Within PET-OMAD-S (machine-learned potential), As6 Nb5 Ta1 [No. 187] is found to have a stiffness matrix element C44 of 153.4 GPa, a Poisson's ratio (Hill) of 0.260, a v$_L$ (polycrystal) of 5.553 km/s, a polycrystalline shear wave velocity of 3.161 km/s and a Debye characteristic temperature from elastic data of 405.9 K.
CsCl-type TaW was studied in DFT-r2SCAN, where its stiffness matrix element C44 equals 56.11 GPa, its Poisson's ratio (Hill) equals 0.382, its v$_L$ (polycrystal) equals 4.380 km/s, its polycrystalline shear wave velocity equals 1.912 km/s and its Debye characteristic temperature from elastic data equals 250.7 K.
Ba1 O4 Os1 Sr1 [No. 107] was studied in MACE-MPA-0 (machine-learned potential), where its stiffness matrix element C44 equals 38.22 GPa.
NaLiFe4O6 [P-3m1] was studied in MACE-MPA-0 (machine-learned potential), where its stiffness matrix element C44 equals 32.30 GPa, its Poisson's ratio (Hill) equals 0.344, its v$_L$ (polycrystal) equals 6.495 km/s, its polycrystalline shear wave velocity equals 3.169 km/s and its Debye characteristic temperature from elastic data equals 481.4 K.
MgVHg6 [P-6m2] was studied in PET-OMat-S (machine-learned potential) (remark: doubtful: it relaxed to a cell whose proportions differ from the given one's by over 8%), where its stiffness matrix element C44 equals 11.43 GPa, its Poisson's ratio (Hill) equals 0.413, its v$_L$ (polycrystal) equals 2.093 km/s, its polycrystalline shear wave velocity equals 0.807 km/s and its Debye characteristic temperature from elastic data equals 97.08 K.
Hf4 N5 Ti1 [No. 139] was studied in PET-MAD-S 1.6 (machine-learned potential), where its stiffness matrix element C44 equals 94.07 GPa, its Poisson's ratio (Hill) equals 0.260, its v$_L$ (polycrystal) equals 5.758 km/s, its polycrystalline shear wave velocity equals 3.279 km/s and its Debye characteristic temperature from elastic data equals 483.6 K.
C2 Hf1 Si1 [No. 160] was studied in PET-OMat-S (machine-learned potential) (remark: doubtful: the cell is unstable against strain in DFT), where its stiffness matrix element C44 equals 20.23 GPa and its Poisson's ratio (Hill) equals 0.350.
B1 Nb1 Si2 [No. 160] was studied in PET-OMat-S (machine-learned potential) (remark: doubtful: it relaxed to a cell whose proportions differ from the given one's by over 8%), where its stiffness matrix element C44 equals 57.84 GPa, its Poisson's ratio (Hill) equals 0.337, its v$_L$ (polycrystal) equals 6.585 km/s, its polycrystalline shear wave velocity equals 3.264 km/s and its Debye characteristic temperature from elastic data equals 454.4 K.
Within DFT-PBEsol, Mg1 Y1 [No. 221] (at the lattice parameters of YZn) is found to have a stiffness matrix element C44 of 65.34 GPa, a Poisson's ratio (Hill) of 0.303, a v$_L$ (polycrystal) of 5.505 km/s, a polycrystalline shear wave velocity of 2.928 km/s and a Debye characteristic temperature from elastic data of 348.9 K.
rutile SnO$_2$ (initial structure: Imma) was studied in DFT-PBE, where its stiffness matrix element C44 equals 84.70 GPa and its E − E$_{rutile}$ equals -0.07 meV/atom. Measurements on it find a C44 of 103.1 GPa (cassiterite (rutile structure), 298 K).
Within PET-OMat-S (machine-learned potential), Co3 Li2 O8 V1 [No. 160] is found to have a stiffness matrix element C44 of 61.58 GPa, a Poisson's ratio (Hill) of 0.271, a v$_L$ (polycrystal) of 6.835 km/s, a polycrystalline shear wave velocity of 3.831 km/s and a Debye characteristic temperature from elastic data of 599.9 K.
Al3 Bi1 O6 [No. 146] was studied in SevenNet-0 (machine-learned potential), where its stiffness matrix element C44 equals 70.86 GPa, its Poisson's ratio (Hill) equals 0.276, its v$_L$ (polycrystal) equals 6.561 km/s, its polycrystalline shear wave velocity equals 3.649 km/s and its Debye characteristic temperature from elastic data equals 558.5 K.
Cu1 Hg1 S1 Te1 [No. 160] was studied in PET-OMat-S (machine-learned potential), where its stiffness matrix element C44 equals 14.81 GPa.
Within PET-OMat-S (machine-learned potential), Al2 Ga1 N4 Sc1 [No. 99] is found to have a stiffness matrix element C44 of 189.9 GPa, a Poisson's ratio (Hill) of 0.206, a v$_L$ (polycrystal) of 9.277 km/s, a polycrystalline shear wave velocity of 5.644 km/s and a Debye characteristic temperature from elastic data of 871.5 K.
Ag6 Al3 Au5 [No. 156] was studied in SevenNet-0 (machine-learned potential), where its stiffness matrix element C44 equals 14.43 GPa.
Within MACE-MPA-0 (machine-learned potential), Ni1 Si2 Zr1 [No. 123] is found to have a stiffness matrix element C44 of 75.44 GPa, a Poisson's ratio (Hill) of 0.336, a v$_L$ (polycrystal) of 6.364 km/s, a polycrystalline shear wave velocity of 3.166 km/s and a Debye characteristic temperature from elastic data of 435.9 K.